First-principles data

With HSE06, we obtain for trigonal ordered Sc0.5Al0.5N (space group P3m1) (at the lattice parameters of GaAlN2) a calculated E_g of 4.35 eV. With r2SCAN, we obtain for hexagonal Bi2 Cl2 Sb1 Ta1 (space group P-6m2) a calculated E_g of 0.00 eV. In the lab, ZnS (P63mc) shows a band gap of 3.91 eV (2H, 2 K, gap at Gamma). With PBEsol, we obtain for 2H-zinc monosulfide (B4-type starting model) a calculated E_g of 1.94 eV. Calculations on triclinic Ag2 Mg1 S4 Si1 (space group P1) with r2SCAN+D4 yield a calculated E_g of 1.80 eV. With r2SCAN, we obtain for monoclinic Ge1 Ir1 Pd1 Si1 (space group Pm) a calculated E_g of 0.00 eV. Calculations on rhombohedral Al1 As4 Ga1 In2 (space group R3m) (-2.25% axial strain in the [0001] direction) with r2SCAN yield a calculated E_g of 0.52 eV. Calculations on trigonal C2 K2 Pt1 (space group P-3m1) with HSE06@PBE yield a calculated E_g of 1.67 eV. With GW (G0W0 from PBE), we obtain for monoclinic ordered Hf0.5Ti0.5Cl4 (space group P2) a calculated E_g of 5.01 eV.